rSCAN run on LuNiSb (space group F-43m), in the ScNiSb lattice finished: maximum site-projected spin moment = 0.000 μB
DFT-LDA run on TiF2 (titanium difluoride) (space group Fm-3m) finished: maximum site-projected spin moment = 1.731 μB